Simulation summary

According to optB88-vdW//rev-vdW-DF2, the cleavage of cyclo[CH(CH3)CH2CH2CH2CH2]* to cyclo[C(CH3)CH2CH2CH2CH2]* + H* on HfSi(210), Si termination, with axis lengths b < c < a (remark: not checked against measurements) has a reaction energy (each species adsorbed separately) of 0.59 eV.
At the RPBE//rev-vdW-DF2 level, the reaction Rh(Cp)* → Rh(cyclo[CCHCHCHCH])* + H* on Al/Rh-terminated RhAl(110) precovered with 3.0 Cl per nm² (1.01 nm² cell) (remark: this method puts whole depositions too far uphill) shows a reaction energy (each species adsorbed separately) of 0.86 eV.
According to r2SCAN+rVV10, the reaction C2H5* → H* + C2H4(g) (β-hydride elimination; the group's β H atom goes to a surface As atom that is bonded to its site) at two atoms of one trimer (As-C2H5 and bare As) on otherwise clean GaAs(111)B-2×2 (1.66 nm² cell) (remark: not checked against measurements; other bonds change too; the surface rearranged as it relaxed) has a reaction energy (to the separated products) of 1.09 eV, a reaction energy (to the adsorbed products, before desorption) of 0.85 eV and a desorption energy of the gaseous product of 0.24 eV.
According to r2SCAN+rVV10, the reaction Hf-O + HCl → Hf-Cl + H-O of one molecule with one Hf-O bond in amorphous Hf2Si2O5N2 (at one 2.33 Å bond picked as typical, with the attacked Hf bonded to 5 O and 3 N, and the leaving O to 1 Si and 2 Hf at angles of 92° and 100° to the bond) (remark: this method missed its lab check on reaction energies; a learned potential made the glass; other bonds change too; the search is unsure in glasses with a metal; the molecule falls apart with no barrier; includes a lasting rearrangement of the glass) has a reaction energy (from the free gas and the empty glass, negative if favourable) of 0.21 eV.
According to r2SCAN+rVV10//rev-vdW-DF2, the reaction SiH2I2* → SiH2I* + I* on Si-terminated tetragonal WSi2(112) precovered with 14.5 Si per nm² (1.24 nm² cell) (remark: not checked against measurements; the surface itself rearranges; the layer rearranges into a lower form than its reference; an adsorbed state may be short-lived; the search may have missed a lower arrangement of the layer) has a reaction energy (each species adsorbed separately) of -1.48 eV.
At the r2SCAN+rVV10 level, the reaction O-H* + WF6 → O-WF5* + HF (first ligand exchange) on (0001) surface of β-Si3N4 covered with OH (6.0 nm⁻²) and NH (6.0 nm⁻²) (1.50 nm² cell) (remark: not checked against measurements) shows a reaction energy (from the separated reactants to the separated products) of -0.08 eV, a reaction energy (from the separated reactants to the separated products, at the best site found) of -0.14 eV, a reaction energy (from the separated reactants to the adsorbed products, before desorption) of -0.36 eV and a desorption energy of the gaseous product of 0.28 eV.
According to HSE06-D3(BJ)//r2SCAN+rVV10, the reaction O-H* + O-TiBr3* → (O)2TiBr2* + HBr (later ligand exchange; following O-H* + TiBr4 → O-TiBr3* + HBr; the grafted Ti is bonded to one O and one OH of the surface) on anatase TiO2(001) ALD starting surface with 4.7 terminal hydroxyls (OH) per nm² (1.28 nm² cell) (remark: not checked against measurements) has a reaction energy (to the separated products) of 0.49 eV, a reaction energy (to the adsorbed products, before desorption) of 0.15 eV and a desorption energy of the gaseous product of 0.34 eV.
According to ωB97M-V//r2SCAN+rVV10, the ligand transfer O* + PF5 → O-PF4* + F*, which hands F to a top Mg atom (originally bonded to 5 O) on MgO (100) surface, no adsorbates (1.41 nm² cell) (remark: not checked against measurements; a halogen has also taken the site of a surface O) has a reaction energy (from the separated reactants to the product, at the best site found) of -2.53 eV.
According to RPBE//r2SCAN+rVV10, the ligand transfer F* + TiCl4 → Cl* + TiFCl3, which hands Cl to a top Hf atom (originally bonded to 5 F and 3 O) on HfO2(-111) (monoclinic, fluorinated surface, 18.3 F/nm²) (1.31 nm² cell) (remark: not checked against measurements; the ligand ends on another atom; the starting site has a lower form; the surface is metastable, as it has a lower form) has a reaction energy (from the most strongly bound state found to the separated products) of -0.48 eV.
According to r2SCAN+rVV10//rev-vdW-DF2, the reaction Ni(iPr-dad)* → Ni(CH3CH(CH3)NCHCHNC(CH3)CH3)* + H* on Ni/Si-terminated NiSi(010) (axes b < a < c) (iPr-dad: 1,4-diisopropyl-1,4-diazabutadiene) (remark: this method puts whole depositions too far uphill; the surface itself rearranges) has a reaction energy (each species adsorbed separately) of -0.41 eV.
According to r2SCAN+rVV10, the reaction CH3* + H* → CH2* + H2(g) (elimination from an adsorbed fragment; the group's H leaves with the other site's H) at two bonded surface atoms (Si-CH3 and C-H) on otherwise hydrogen-covered (11-20) face of 4H-SiC (1.07 nm² cell) (remark: not checked against measurements) has a reaction energy (to the separated products, at the best site found) of 3.36 eV.
According to r2SCAN+rVV10//rev-vdW-DF2, I transfer to the surface (SiH2I2* → SiH2I* + I*) on the Si-terminated NiSi2(111) slab with a preadsorbed Cl layer of 8.7 atoms nm⁻² (1.15 nm² cell) (remark: not checked against measurements; the surface itself rearranges; the layer rearranges into a higher form than its reference, and a lower one may exist; an adsorbed state may be short-lived) has a reaction energy (each species adsorbed separately) of 1.64 eV.
According to r2SCAN+rVV10//rev-vdW-DF2, the reaction Cu(cyclo[CH2CH2CHCHCH2CHCHCH])(hfac)* → Cu(hfac)* + cyclo[CH2CH2CHCHCH2CHCHCH]* on Al/Cu-terminated η2-CuAl(001) (axes b < c < a) (hfac: hexafluoroacetylacetonate) (remark: this method puts whole depositions too far uphill; close to its periodic image, so may depend on the cell's size) has a reaction energy (each species adsorbed separately) of -0.05 eV.
According to optB88-vdW//rev-vdW-DF2, the surface reaction N2O* → N2* + O* over Mo(110) in the presence of 2.3 adsorbed acac groups per nm² (1.75 nm² cell, acac: acetylacetonate) (remark: not checked against measurements; the layer rearranges into a higher form than its reference, and a lower one may exist; an adsorbed state may be short-lived; it may split as it lands; the layer has a lower arrangement that the search missed) has a reaction energy (each species adsorbed separately) of -2.69 eV.
According to optB88-vdW//rev-vdW-DF2, the elementary step SiHI* → SiH* + I* at the Si/Ti-terminated (0001) surface of Ti5Si3 (remark: not checked against measurements; the program warned about an electronic state) has a reaction energy (each species adsorbed separately) of -1.03 eV.
According to r2SCAN+rVV10, the ligand transfer F* + SiCl4 → Cl* + SiFCl3, which hands Cl to a top Al atom (originally bonded to 3 O and 3 F; already with 2 Cl in place of as many F) on fluorinated α-Al2O3(0001), with 15.3 F per nm² (1.37 nm² cell) (remark: not checked against measurements; a state may be metastable) has a reaction energy (from the separated reactants to the separated products, in the surface's lowest form found) of 0.89 eV.
According to optB88-vdW//rev-vdW-DF2, the reaction Al(CH3)2ClI* → Al(CH3)ClI* + CH3* on Al/Cu-terminated θ-CuAl2(101) (remark: this method puts whole depositions too far uphill) has a reaction energy (each species adsorbed separately) of -0.31 eV.
At the HSE06-D3(BJ)//r2SCAN+rVV10 level, the reaction Zn(C2H5)2(g) → ZnC2H5* + C2H5* (dissociative adsorption; ZnC2H5 goes to the N atom and C2H5 to the Al atom) at two bonded surface atoms (bare Al and bare N) on clean AlN(10-10) (1.23 nm² cell) (remark: not checked against measurements) shows a reaction energy (from the separated reactants to the product) of -2.91 eV.
At the HSE06-D3(BJ)//r2SCAN+rVV10 level, the ligand transfer O* + NbF5 → O-NbF4* + F*, which hands F to a top Sn atom (originally bonded to 5 O) on bare rutile SnO2(110) (1.29 nm² cell) (remark: not checked against measurements; sensitive to the slab's thickness; the ligand ends on another atom) shows a reaction energy (from the separated reactants to the product) of -2.91 eV.
At the r2SCAN+rVV10//rev-vdW-DF2 level, decomposition of SiH3CH3* to CH3* + SiH3* on t-MoSi2(112) with Si termination and a precoverage of 4.0 N(CH3)2/nm² (1.24 nm² cell) (remark: not checked against measurements; an adsorbed state may be short-lived) shows a reaction energy (each species adsorbed separately) of -0.30 eV.
At the r2SCAN+rVV10 level, the reaction Te-O + NH3 → Te-NH2 + H-O of one molecule with one Te-O bond in amorphous TeO2 (at one 1.84 Å bond picked for a low transition state, with the attacked Te bonded to 4 O, and the leaving O to 1 Te) (remark: this method missed its lab check on reaction energies; a learned potential made the glass; the attacked bond doesn't fully break) shows a reaction energy (from the free gas and the empty glass, negative if favourable) of 0.41 eV.
According to optB88-vdW//rev-vdW-DF2, the reaction HfH(Cp)* → Hf(Cp)* + H* on Hf/N-terminated HfN(100) (remark: this method puts whole depositions too far uphill) has a reaction energy (each species adsorbed separately) of 0.80 eV.
At the r2SCAN+rVV10//rev-vdW-DF2 level, the elementary step NH3* → NH2* + H* on the Ru(10-15) surface precovered by 1.2 chd nm⁻² (1.69 nm² cell, chd: 1,3-cyclohexadiene) (remark: not checked against measurements) shows a reaction energy (each species adsorbed separately) of -0.77 eV.
At the r2SCAN+rVV10//rev-vdW-DF2 level, the elementary step CCHCHCHC* → CCHCHCC* + H* at the Al/Ru-terminated (110) surface of RuAl (remark: not checked against measurements; the slab's lower magnetic state isn't used) shows a reaction energy (each species adsorbed separately) of 0.19 eV.
According to optB88-vdW//rev-vdW-DF2, the elementary step Mo(C6H6)* → Mo* + C6H6* on the Si-terminated Mo5Si3(110) slab (remark: this method puts whole depositions too far uphill) has a reaction energy (each species adsorbed separately) of 2.47 eV.
At the r2SCAN+rVV10//rev-vdW-DF2 level, the reaction Ti(CH3CH(CH3)O)2* + H* → Ti(CH3CH(CH3)O)* + CH3CH(CH3)OH* on Si/Ti-terminated C54-TiSi2(131) (axes a < b < c) (remark: this method puts whole depositions too far uphill) shows a reaction energy (each species adsorbed separately) of 1.77 eV.
According to RPBE//rev-vdW-DF2, the reaction HI* → H* + I* on Rh(111) precovered with 11.9 F per nm² (1.01 nm² cell) (remark: not checked against measurements; an adsorbed state may be short-lived) has a reaction energy (each species adsorbed separately) of -0.55 eV.
At the r2SCAN+rVV10//rev-vdW-DF2 level, breakdown of CHCHCCH already adsorbed on iridium (100) into C2H2* and CHC* (remark: not checked against measurements) shows a reaction energy (each species adsorbed separately) of -0.34 eV.
According to r2SCAN+rVV10//rev-vdW-DF2, AlH(CH2CHCH2)* → AlH* + CH2CHCH2* on Al-terminated Ni2Al3(10-11) (remark: this method puts whole depositions too far uphill) has a reaction energy (each species adsorbed separately) of -0.25 eV.
According to rev-vdW-DF2, the SiHOCH3* → SiOCH3* + H* elementary reaction on Si-terminated ZrSi2 ((021) facet, axes c < a < b) (remark: not checked against measurements) has a reaction energy (each species adsorbed separately) of -0.63 eV.
According to optB88-vdW//rev-vdW-DF2, H transfer to the surface (N(CH3)2* → CH3NCH2* + H*) on the Al-terminated Al3Ti(110) slab with a preadsorbed C layer of 11.4 atoms nm⁻² (1.4 nm² cell) (remark: not checked against measurements; the surface itself rearranges; an adsorbed state may be short-lived; may include a further rebuilding of the surface) has a reaction energy (each species adsorbed separately) of 0.37 eV.
At the HSE06-D3(BJ)//r2SCAN+rVV10 level, the etch step (*Ge)2(*GeF)GeF + Cl(g) → (*Ge)2GeClF + *GeF• (Cl• breaking the Ge-Ge dimer bond) on Ge(100)(2×1)-F, one F atop each dimer atom (1.28 nm² cell) (remark: not checked against measurements; without the halogen atom's spin-orbit coupling) shows a reaction energy (from the separated reactants to the product) of -2.40 eV.